As1 Bi3 Ga4 (R3m, no. 160)
functional: HSE
density of states within about 0.2 eV of the Fermi level: 0.044 states/eV per atom

AlB2-type ZrB$_2$, ε$_{biax}$ = +0.5% in the (10-10) plane
functional: SCAN
density of states within about 0.2 eV of the Fermi level: 0.099 states/eV per atom
energy relative to the unstrained cell: 0.993 meV/atom
mean in-plane stress, positive in tension: 3.001 GPa

Cu1 Sc1 Si1 (P-62m, no. 189)
functional: LDA
density of states within about 0.2 eV of the Fermi level: 0.194 states/eV per atom

Ca1 Sb1 Sc1 (P4/nmm, no. 129)
functional: r²SCAN
density of states within about 0.2 eV of the Fermi level: 0.838 states/eV per atom
Drude plasma energy (mean over directions): 1.790 eV
Drude plasma energy (in the basal plane): 1.776 eV
Drude plasma energy (along c): 1.820 eV
resistivity times mean free path, ρλ (mean over directions): 33.66 10⁻¹⁶ Ω m²
resistivity times mean free path, ρλ (in the basal plane): 31.61 10⁻¹⁶ Ω m²

Ga2 Ir2 Mg1 Y1 (P-3m1, no. 164), ε$_{biax}$ = -1% in the (0001) plane
functional: LDA+SOC
density of states within about 0.2 eV of the Fermi level: 0.325 states/eV per atom

Mo1 Pt2 Zn1 (P4/mmm, no. 123)
functional: HSE12+SOC
density of states within about 0.2 eV of the Fermi level: 0.361 states/eV per atom
mean Fermi velocity: 6.386 10⁵ m/s

Ca1 In1 Mg1 Sc1 (F-43m, no. 216)
functional: rev-vdW-DF2
density of states within about 0.2 eV of the Fermi level: 0.648 states/eV per atom
mean Fermi velocity: 3.135 10⁵ m/s

Ag2 Sc1 Y1 (Fm-3m, no. 225)
functional: SCAN
density of states within about 0.2 eV of the Fermi level: 0.617 states/eV per atom
mean Fermi velocity: 5.308 10⁵ m/s

B1 Pt2 (P6$_3$/mmc, no. 194), [0001]–[11-20] shear strain: +2.25%
functional: LDA
density of states within about 0.2 eV of the Fermi level: 0.576 states/eV per atom
energy relative to the unstrained cell: -0.050 meV/atom
shear stress: -0.026 GPa

Au1 Cu1 In1 Zr1 (F-43m, no. 216), fixed ZrIrCuIn cell
functional: HSE
density of states within about 0.2 eV of the Fermi level: 0.299 states/eV per atom
mean Fermi velocity: 7.711 10⁵ m/s

Hf1 Mo1 N4 Zr2 (P-6m2, no. 187)
functional: r²SCAN
density of states within about 0.2 eV of the Fermi level: 0.459 states/eV per atom

Cu4 Li1 Rh1 (F-43m, no. 216)
functional: GGA-PBEsol
density of states within about 0.2 eV of the Fermi level: 0.380 states/eV per atom
shear modulus (Hill average): 65.52 GPa
Young's modulus (Hill average): 170.0 GPa
elastic constant C11: 210.2 GPa
elastic constant C12: 104.9 GPa
elastic constant C44: 75.81 GPa

In1 V2 (I4/mmm, no. 139), -1.5% axial strain in the [001] direction
functional: vdW-DF-cx
density of states within about 0.2 eV of the Fermi level: 0.719 states/eV per atom
mean Fermi velocity: 3.400 10⁵ m/s
energy relative to the unstrained cell: 1.947 meV/atom
uniaxial stress, positive in tension: -2.699 GPa

Ge2 Ir1 La1 Pd1 (I-4m2, no. 119)
functional: HSE
density of states within about 0.2 eV of the Fermi level: 0.614 states/eV per atom

Cd4 Se2 Sn1 Te3 (R3m, no. 160)
functional: GGA-PBEsol
density of states within about 0.2 eV of the Fermi level: 0.139 states/eV per atom

Ba2 I1 O5 (C2, no. 5), fixed Sr$_2$O$_5$I cell
functional: r²SCAN
density of states within about 0.2 eV of the Fermi level: 0.495 states/eV per atom

InGa3P2Sb2 (Pm), -4.5% uniaxial strain along [100]
functional: PBEsol+D3(BJ)
density of states within about 0.2 eV of the Fermi level: 0.069 states/eV per atom

ordered Sr$_{0.5}$Ca$_{0.5}$AuGa (P-3m1, no. 164), +1.5% axial strain in the [1-100] direction
functional: r²SCAN
density of states within about 0.2 eV of the Fermi level: 0.493 states/eV per atom
energy relative to the unstrained cell: 1.657 meV/atom
uniaxial stress, positive in tension: 1.540 GPa

Se6 Ti2 Zr1 (P-3m1, no. 164), -3.6% axial strain in the [1-100] direction
functional: HSE12s
density of states within about 0.2 eV of the Fermi level: 0.057 states/eV per atom

Sr2Ru4Si3Ge (Amm2), at 10 GPa
functional: r2SCAN-L
density of states within about 0.2 eV of the Fermi level: 0.371 states/eV per atom

C1 Mo3 (Immm, no. 71)
functional: GGA-PBEsol
density of states within about 0.2 eV of the Fermi level: 0.715 states/eV per atom
mean Fermi velocity: 4.395 10⁵ m/s
Drude plasma energy (mean over directions): 5.867 eV
resistivity times mean free path, ρλ (mean over directions): 7.469 10⁻¹⁶ Ω m²

Co4 Sc1 Zn1 (F-43m, no. 216), +4.5% axial strain in the [111] direction
functional: r2SCAN+rVV10
density of states within about 0.2 eV of the Fermi level: 0.872 states/eV per atom
spin polarisation near the Fermi level: -49.51 %
largest spin moment on one atom: 1.767 μB
energy relative to the unstrained cell: 11.31 meV/atom
uniaxial stress, positive in tension: 6.639 GPa

HfTaNbIr (F-43m)
functional: WC
density of states within about 0.2 eV of the Fermi level: 0.799 states/eV per atom
mean Fermi velocity: 3.524 10⁵ m/s

C1 Ge3 (R3m, no. 160)
functional: GGA-PBEsol
remark: doubtful: the average over energy may be far from the value at the Fermi level itself, and can even change the other way
density of states within about 0.2 eV of the Fermi level: 0.165 states/eV per atom